First-principles data

Crystal, Symmetry, System, Functional, Remark, Result
1T-NbSe2, P-3m1, -, GFN1-xTB (tight binding), -, DOS near E_F (about ±0.2 eV) 1.208 states/eV per atom; mean carrier speed at the Fermi energy 2.062 10⁵ m/s
Al6Ga2Mn, P-62m, +1% uniaxial strain along [0001], r²SCAN, -, DOS near E_F (about ±0.2 eV) 0.318 states/eV per atom; strain energy per atom 0.556 meV per atom; stress along the uniaxial loading direction (positive for tension) 1.167 GPa
Cd5Ag, P4/mmm, -, OFR2, doubtful, DOS near E_F (about ±0.2 eV) 0.384 states/eV per atom
Zn4Mn2Sc, I4/mmm, -, r²SCAN, not the ground state, DOS near E_F (about ±0.2 eV) 0.500 states/eV per atom; spin polarization near the Fermi level -36.64 %; Hill shear modulus 50.99 GPa; E_VRH 128.7 GPa; elastic tensor component C11 169.6 GPa; elastic tensor component C12 65.00 GPa
BiCuAg, I4/mmm, -, MS-PBEl, -, DOS near E_F (about ±0.2 eV) 0.420 states/eV per atom
AgRh2, P-3m1, -, vdW-DF2, -, DOS near E_F (about ±0.2 eV) 1.199 states/eV per atom; mean carrier speed at the Fermi energy 3.569 10⁵ m/s
bcc Nb, -, -, LDA+SOC, -, DOS near E_F (about ±0.2 eV) 1.586 states/eV per atom; mean carrier speed at the Fermi energy 5.413 10⁵ m/s
HfTa3, Fm-3m, -, LDA, -, DOS near E_F (about ±0.2 eV) 1.508 states/eV per atom; mean carrier speed at the Fermi energy 4.932 10⁵ m/s
CoPt4Mo3, Cmm2, -, PBEsol, -, DOS near E_F (about ±0.2 eV) 0.903 states/eV per atom; Hill shear modulus 111.7 GPa; E_VRH 296.1 GPa; ν_H 0.326; isotropic aggregate V_P 5.177 km s⁻¹; shear sound speed (polycrystalline) 2.632 km s⁻¹
SrLi2Pt, Cmcm, -, PBEsol, -, DOS near E_F (about ±0.2 eV) 0.304 states/eV per atom; Hill shear modulus 16.39 GPa; E_VRH 42.35 GPa; ν_H 0.292; isotropic aggregate V_P 3.156 km s⁻¹; shear sound speed (polycrystalline) 1.711 km s⁻¹
CdPd3Mg4, R-3m, -, HSE06, -, DOS near E_F (about ±0.2 eV) 0.293 states/eV per atom
Ni2CoHf3Si3, P3m1, +4.5% uniaxial strain along [0001], r²SCAN, -, DOS near E_F (about ±0.2 eV) 0.604 states/eV per atom; strain energy per atom 13.62 meV per atom; stress along the uniaxial loading direction (positive for tension) 5.276 GPa